Calculated properties

According to LDA on r²SCAN+rVV10 geometries, tetragonal (P4mm) PbTiO$_3$(001) sandwiched between short-circuited Pd(001) electrodes (17 cation planes thick, ending in TiO2, fcc Pd strained to fit the film, abrupt single-domain model) (remark: the same calculation in HSE06 missed its lab check; carriers spilled into the film in r2SCAN+rVV10, so barriers and fields reflect a pinned band edge, not the interface) has an n-type Schottky barrier with polarisation pointing away from the interface of 0.81 eV, a φ$_{Bn}$ at the interface where P points from the film into the electrode of -0.16 eV, a hole injection barrier at the electrode from which the polarization points away of 0.78 eV and a hole Schottky barrier height with polarization pointing toward the interface of 1.76 eV.